DFT results

Formula	Symmetry	Case	Theory	Remark	Result
tetragonal CaCu2O4	No. 88	temperature: 300, mass of: Ca, mass: 200.6	Boltzmann equation in r²SCAN+U, with Ca's mass set to 200.6	-	Tr(κph)/3 at room temperature from the phonon Boltzmann equation at the r2SCAN+U level, with one atomic species assigned a different mass 10.70 W m-1 K-1; lattice thermal conductivity along the most conductive direction at room temperature from the Boltzmann transport equation (r2SCAN+U, atomic mass of one element changed) 11.97 W m-1 K-1; r2SCAN+U BTE phonon thermal conductivity κph in the direction of poorest heat conduction at room temperature, with one element's atomic mass changed 10.06 W m-1 K-1; κL,max/κL,min at room temperature with the mass of one element modified (r²SCAN+U, BTE) 1.19; average κL without isotope scattering at room temperature (r2SCAN+U BTE, one element's mass changed) 10.90 W m-1 K-1; average phonon linewidth-to-frequency ratio at room temperature from the r2SCAN+U Boltzmann transport equation with the mass of one element modified 1.15 %
K2LiCuF6	Fm-3m	temperature: 300, mass of: Li, mass: 1.0	Boltzmann equation in r²SCAN+U, with Li's mass set to 1	without scattering by spins	Tr(κph)/3 at room temperature from the phonon Boltzmann equation at the r2SCAN+U level, with one atomic species assigned a different mass 3.00 W m-1 K-1; lattice thermal conductivity along the most conductive direction at room temperature from the Boltzmann transport equation (r2SCAN+U, atomic mass of one element changed) 3.00 W m-1 K-1; r2SCAN+U BTE phonon thermal conductivity κph in the direction of poorest heat conduction at room temperature, with one element's atomic mass changed 3.00 W m-1 K-1; κL,max/κL,min at room temperature with the mass of one element modified (r²SCAN+U, BTE) 1.00; average κL without isotope scattering at room temperature (r2SCAN+U BTE, one element's mass changed) 3.00 W m-1 K-1; a-axis lattice thermal conductivity at room temperature (BTE, r2SCAN+U, atomic mass of one element modified) 3.00 W m-1 K-1
orthorhombic LiNiSbO4	No. 74	temperature: 300, grain: 20, mass of: Li, mass: 1.0	Boltzmann equation in r²SCAN+U, with Li's mass set to 1	without scattering by spins	Tr(κph)/3 at room temperature from the phonon Boltzmann equation at the r2SCAN+U level, with one atomic species assigned a different mass 21.25 W m-1 K-1; lattice thermal conductivity along the most conductive direction at room temperature from the Boltzmann transport equation (r2SCAN+U, atomic mass of one element changed) 28.48 W m-1 K-1; r2SCAN+U BTE phonon thermal conductivity κph in the direction of poorest heat conduction at room temperature, with one element's atomic mass changed 17.05 W m-1 K-1; κL,max/κL,min at room temperature with the mass of one element modified (r²SCAN+U, BTE) 1.67; average κL without isotope scattering at room temperature (r2SCAN+U BTE, one element's mass changed) 21.62 W m-1 K-1; a-axis lattice thermal conductivity at room temperature (BTE, r2SCAN+U, atomic mass of one element modified) 18.22 W m-1 K-1
tetragonal TiSn2O4	No. 135	temperature: 300, mass of: Sn, mass: 40.0	Boltzmann equation in r²SCAN+U, with Sn's mass set to 40	-	Tr(κph)/3 at room temperature from the phonon Boltzmann equation at the r2SCAN+U level, with one atomic species assigned a different mass 5.40 W m-1 K-1; lattice thermal conductivity along the most conductive direction at room temperature from the Boltzmann transport equation (r2SCAN+U, atomic mass of one element changed) 8.30 W m-1 K-1; r2SCAN+U BTE phonon thermal conductivity κph in the direction of poorest heat conduction at room temperature, with one element's atomic mass changed 3.95 W m-1 K-1; κL,max/κL,min at room temperature with the mass of one element modified (r²SCAN+U, BTE) 2.10; average κL without isotope scattering at room temperature (r2SCAN+U BTE, one element's mass changed) 5.45 W m-1 K-1; average phonon linewidth-to-frequency ratio at room temperature from the r2SCAN+U Boltzmann transport equation with the mass of one element modified 4.23 %